Simulation summary

Calculations on CuAlSSe (Cc) with r²SCAN yield a mean Se–neighbor distance (4 nearest neighbors) of 2.416 Å.

With r²SCAN, we obtain for Ag2LiAsTe2Se2 (C2) a mean Se–neighbor distance (4 nearest neighbors) of 2.568 Å and a mean Te–neighbor distance (4 nearest neighbors) of 2.714 Å.

With r²SCAN, we obtain for Cu2CdGeSeSTe2 (Cm) a mean Se–neighbor distance (4 nearest neighbors) of 2.524 Å and a mean S–neighbor distance (4 nearest neighbors) of 2.374 Å.

With HSE06, we obtain for Cd6TeSe5 (Cm) a mean Se–neighbor distance (4 nearest neighbors) of 2.671 Å and a mean Te–neighbor distance (4 nearest neighbors) of 2.796 Å.